First-principles data

Compound & Theory & Remark & Ta–S bond length to the nearest neighbor (q = -2) [Å] & Bader partial charge on the Ta atom, cell charge -2 [e] \\
\hline
Ta on the Hf site with a neighbouring S vacancy in a free-standing 1T-HfS2 monolayer & hybrid DFT (HSE06) & such sites, shapes and spins missed their lab check & 2.52 & 1.34 \\